| Compound | Symmetry | System | Method | Remark | Result |
|---|---|---|---|---|---|
| AlN₂Ti | I4₁/amd | Ru diffusing by the vacancy mechanism, atomically ordered alloy, impurity substituting for nitrogen and paired with a vacant nitrogen site | HSE06 on r²SCAN geometries | not checked against measurements; a lower path may be missing; a hybrid on so coarse a k-mesh is unreliable in a metal; activation energies built on it missed their lab check | activation energy for migration in three dimensions 4.03 eV; energy of the highest solute–vacancy exchange transition state above the lowest-energy solute–vacancy pair 4.03 eV |
| diamond cubic Si | - | In_Si-Hᵢ pair, charge 0, C1 but nearly Cs symmetry, local vibrational mode: the highest of 2, mainly a stretch of Si-H | r2SCAN meta-GGA | - | fraction of the mode's kinetic energy localized on the defect's H atom 0.98; vibration angle of the defect's H atom from a ⟨111⟩ direction 7 ° |